First-principles data

The reaction Hf(NMe2)4 → HfC8H24N4(H)* (in which the surface's O-H bond parts, with what it took from the surface in brackets; Hf(NMe2)4 = tetrakis(dimethylamido)hafnium) at a full inhibitor layer of benzotriazole (bound by benzotriazole + OH* → C6H4N3* + H2O; 4.2 per nm²) on amorphous HfO2 surface with an OH density of 6.7 nm⁻² (1.19 nm² surface unit cell, gas-phase pressure of 10 Pa) was studied in transition-state theory on HSE06-D3(BJ)//r²SCAN+rVV10 (remark: not checked against measurements; a product has no bond to the surface, and might desorb; includes a rearrangement of the surface; one patch of a glass that a learned potential made; other bonds change too; the inhibitors move aside, over an unknown barrier; with estimated vibrations), where its decadic logarithm of the reverse reaction rate constant, k in s⁻¹, at 250 °C equals -9.8.
The reaction O-H* + Mn(iPr-amd)2 → O-Mn(iPr-amd)* + HiPr-amd (Mn(iPr-amd)2 = bis(N,N'-diisopropylacetamidinato)manganese) at a full inhibitor layer of (dimethylamino)trimethylsilane (bound by SiMe3(NMe2) + H* → SiC3H9* + C2H7N; 0.7 per nm²) on methylated amorphous SiO2 with 2.8 Si-CH3/nm² and 1.4 OH/nm² (model of SiOCH) (1.45 nm² surface unit cell, gas-phase pressure of 10 Pa) was studied in transition-state theory on HSE06-D3(BJ)//r²SCAN+rVV10 (remark: not checked against measurements; from a constrained structure, not a true saddle; one patch of a glass that a learned potential made; the slab may have a lower form; with estimated vibrations), where its activation energy of the reaction from the adsorbed state, from the local Arrhenius slope at 250 °C equals 0.29 eV, its log10 k_fwd (k_fwd in s⁻¹, adsorbed reactant) at 250 °C equals 6.5, its decadic logarithm of the reverse reaction rate constant, k in s⁻¹, at 250 °C equals 3.0 and its log10 of the gross forward rate per site in s⁻¹ at 250 °C, not corrected for the reverse reaction equals 0.3.
Within r²SCAN+rVV10, the reaction [C6H5N]H* + Hf(NEtMe)4 → [C6H5N]Hf(NEtMe)3* + HNEtMe (Hf(NEtMe)4 = tetrakis(ethylmethylamido)hafnium) at a full inhibitor layer of aniline (bound by aniline → C6H6N* + ½ H2; 2.7 per nm²) on clean tungsten (110) surface (1.48 nm² supercell) is found to have a QTAIM charge of the reacting H atom at the transition state of 0.48 e and a QTAIM charge of the reacting Hf atom at the transition state of 2.39 e.
Tricarbonyl(trimethylenemethane)ruthenium adsorbed on a full inhibitor layer of 1,3-dimethylimidazol-2-ylidene (bound by IMe → C5H7N2* + ½ H2; 3.4 per nm²), less one molecule per cell, on clean (100) surface of TiN (1.78 nm² supercell) was studied in rev-vdW-DF2//r²SCAN+rVV10 (remark: not checked against measurements), where its adsorption energy for molecular (undissociated) adsorption, negative if favourable equals -0.55 eV.
Within transition-state theory on optB88-vdW//r²SCAN+rVV10, bis(cyclopentadienyl)dimethylhafnium adsorbed on a full inhibitor layer of butanethiol (bound by BuSH → C4H9S* + ½ H2; 5.7 per nm²), less one molecule per cell, on clean ruthenium (0001) surface (1.57 nm² supercell) (remark: not checked against measurements; with estimated vibrations) is found to have a kB T² d ln k_des/dT for molecular desorption at 250 °C of 0.78 eV, a log10 k_des (k_des in s⁻¹) for desorption of the intact molecule at 150 °C of 8.5, a log10 k_des (k_des in s⁻¹) for desorption of the intact molecule at 250 °C of 10.3 and a log10 k_des (k_des in s⁻¹) for desorption of the intact molecule at 350 °C of 11.5.
Within optB88-vdW//r²SCAN+rVV10, the reaction Ru(acac)3 → C15H20O6Ru* + H* (by C-H scission; Ru(acac)3 = tris(acetylacetonato)ruthenium) on bare Cu(111) (1.48 nm² cell) (remark: r2SCAN+rVV10 missed its lab check on barriers; a lower, reacted state exists) is found to have an ETS − EIS, with the adsorbed state as initial state (IS) of 0.93 eV.